Q: What does vdW-DF2 give for SiHMe3 adsorbed on W(110), with half a layer of O in threefold hollows (2×1) (coverage 0.88 per nm², intact)?
A: The minimum H-W distance between adsorbate H and surface W is 2.07 Å.